HSE06 (partly with r2SCAN force constants) + T-matrix and Boltzmann transport predicts that Pt on Si's site in diamond cubic Si in Fd-3m (charge +1, 1 unpaired electron, no free-carrier scattering, 1e20 defects/cm³) (remark: the same calculation in r2SCAN missed its lab check on dopants that give free carriers; leaves out scattering by the defect's spin or reorientation; rough, as its electronic state depends on the k-points) has a mean phonon-defect scattering rate at 1 THz (force-constant perturbation only) of 4.1 ns⁻¹, a mean phonon-defect scattering rate at 1.5 THz (force-constant perturbation only) of 50 ns⁻¹, a mean phonon-defect scattering rate at 2 THz (force-constant perturbation only) of 630 ns⁻¹, a mean phonon-defect scattering rate at 3 THz (force-constant perturbation only) of 100 ns⁻¹, a mean phonon-defect scattering rate at 4 THz (force-constant perturbation only) of 110 ns⁻¹ and a mean phonon-defect scattering rate at 6 THz (force-constant perturbation only) of 110 ns⁻¹. r2SCAN + T-matrix and Boltzmann transport predicts that O-site As (As_O) in wurtzite OZn in P6_3mc (neutral, 1 unpaired electron, 1e20 defects/cm³) (remark: this method missed its lab check; leaves out scattering by the defect's spin or reorientation; the longest shear waves are probably too slow) has a mean phonon-defect scattering rate at 0.5 THz (force-constant perturbation only) of 0.29 ns⁻¹ and a mean phonon-defect scattering rate at 1 THz (force-constant perturbation only) of 4.9 ns⁻¹.